Simulation summary

| Compound | System | Theory | Remark | Surface-normal component of the infrared intensity per cell [km/mol] |
|---|---|---|---|---|
| OH-terminated α-cristobalite SiO2(101) with 4.9 single Si-OH groups per nm² | band of the umbrella of CH3 bonded to O (3 modes per cell) at the reacting site after the step O-H* + Si(nPr)(OMe)3 → O-Si(OMe)3* + C3H8, cell covering 1.6 square nanometres | r2SCAN+rVV10 | not checked against measurements; the product may have lower forms | 0.7 |